DFT results

Calculations on gaseous MoCpBr2 (name: dibromo(cyclopentadienyl)molybdenum) with PBE0-D3(BJ)//ωB97X-D3(BJ) (remark: not checked against measurements) yield a vertical ionization potential of 7.42 eV, an adiabatic IP of 7.17 eV, an EA_v of 1.53 eV, an adiabatic EA of 1.74 eV and a vertical photodetachment energy of the anion of 1.88 eV.
With ωB97M-V//ωB97X-D3(BJ), we obtain for gaseous Mo(OAc)3 (name: tris(acetato)molybdenum) (remark: not checked against measurements) a vertical ionization potential of 8.12 eV, an adiabatic IP of 7.25 eV, an adiabatic EA of 0.68 eV and a vertical photodetachment energy of the anion of 2.91 eV.
With r2SCAN-D4//ωB97X-D3(BJ), we obtain for gaseous AlCl3(thf) (name: trichloro(tetrahydrofuran)aluminium) (remark: not checked against measurements) a vertical ionization potential of 9.94 eV and an adiabatic IP of 9.67 eV.
Calculations on gaseous Mo(iPr)Cl5 (name: pentachloro(isopropyl)molybdenum) with PBE0-D3(BJ)//ωB97X-D3(BJ) (remark: not checked against measurements) yield a vertical ionization potential of 9.24 eV, an IP_ad (cation rearranges during geometry optimization) of 6.58 eV, an EA_v of 3.69 eV, an adiabatic EA of 3.96 eV and a vertical photodetachment energy of the anion of 4.19 eV.
Calculations on gaseous Sr(C5Me5) (name: (pentamethylcyclopentadienyl)strontium) with PBE0-D3(BJ)//ωB97X-D3(BJ) (remark: not checked against measurements) yield a vertical ionization potential of 4.70 eV, an adiabatic IP of 4.62 eV, an EA_v of 0.64 eV, an adiabatic EA of 0.72 eV and a vertical photodetachment energy of the anion of 0.75 eV.
With CCSD(T)//ωB97X-D3(BJ), we obtain for gaseous SiCl2(NH2) (name: amidodichlorosilicon) (remark: not checked against measurements) a vertical ionization potential of 8.21 eV, an adiabatic IP of 6.97 eV, an EA_v of 1.18 eV, an adiabatic EA of 2.25 eV and a vertical photodetachment energy of the anion of 3.31 eV.
With PBE0-D3(BJ)//ωB97X-D3(BJ), we obtain for gaseous HfBr(NMe2)3 (name: bromotris(dimethylamido)hafnium) (remark: not checked against measurements) a vertical ionization potential of 7.84 eV and an adiabatic IP of 7.28 eV.
With PBE0-D3(BJ)//ωB97X-D3(BJ), we obtain for gaseous BMe2(NHtBu) (name: (tert-butylamino)dimethylborane) a vertical ionization potential of 9.08 eV.
With ωB97M-V//ωB97X-D3(BJ), we obtain for gaseous BMeF2 (name: difluoro(methyl)borane) a vertical ionization potential of 13.08 eV.
With B2GP-PLYP-D3(BJ)//ωB97X-D3(BJ), we obtain for gaseous NbCl5(OH2) (name: aquapentachloroniobium) (remark: not checked against measurements) a vertical ionization potential of 10.62 eV, an adiabatic IP of 9.70 eV, an EA_v of 2.50 eV, an adiabatic EA of 2.91 eV and a vertical photodetachment energy of the anion of 3.20 eV.
Calculations on gaseous AlH2(NCO) (name: dihydrido(isocyanato)aluminium) with CCSD(T)//ωB97X-D3(BJ) (remark: not checked against measurements) yield a vertical ionization potential of 10.92 eV, an adiabatic IP of 10.64 eV, an EA_v of 0.22 eV, an adiabatic EA of 0.73 eV and a vertical photodetachment energy of the anion of 1.58 eV.
With PBE0-D3(BJ)//ωB97X-D3(BJ), we obtain for gaseous TaCl2(OMe) (name: dichloro(methoxo)tantalum) (remark: not checked against measurements) a vertical ionization potential of 6.92 eV, an adiabatic IP of 6.81 eV, an EA_v of 0.55 eV, an adiabatic EA of 0.75 eV and a vertical photodetachment energy of the anion of 1.00 eV.